crystal & symmetry & case & theory & remark & E_surf [J/m2] \\
\hline
Nb2CO & P-6m2 & (11-20) face, 9.0 Å thick film & SevenNet-0 (machine-learned potential) & - & 1.60 \\
wurtzite CdSe & P63mc & (10-10) face, 15.2 Å thick film & r2SCAN & doubtful: it includes the strain energy of another functional's geometry & 0.32 \\
TiWO5 & Pmn21 & (100) face, 7.6 Å thick film & PBE & - & 0.43 \\
CoAl6 & I4/mmm & (100) surface, 5.6 Å film & optB88-vdW & doubtful: it includes the strain energy of another functional's geometry & 1.18 \\
pyrite-type MgTe2 & Pa-3 & (111) surface, 8.2 Å film & revPBE+D3(BJ) & doubtful: it includes the strain energy of another functional's geometry & 0.89 \\
TiTaSi2 & R-3m & (11-20) face, 7.2 Å thick film & PBE & - & 1.81 \\
ZrTiSi4 & F222 & (110) face, 4.3 Å thick film & WC & doubtful: it includes the strain energy of another functional's geometry & 2.04 \\
Mn3Sn & P63/mmc & (0001) face, 6.4 Å thick film & PET-OMat-S (machine-learned potential) & - & 1.39 \\